DFT results

Formula	System	Functional	Remark	Mean Cl-Nb ICOHP (added Cl bonded to 1 Nb) [eV]	Mean Cl-Nb bond order ICOBI (added Cl bonded to 1 Nb)
NbN(100), starting from the clean surface, with 1.3 N per nm² each exchanged for 3 Cl	0.78 nm² cell	r²SCAN+rVV10	from a provisional projection	-4.57	0.76